First-principles data

Q: What does r2SCAN give for Ba₂BiPtO₆ (#225)?
A: The interband ε2 (3 eV) is 7.4 and the interband ε2 (5 eV) is 1.4.

Q: What does r2SCAN give for Ca₃Ag₄Sn₂ (#12)?
A: The interband ε2 (3 eV) is 5.9 and the interband ε2 (5 eV) is 5.0.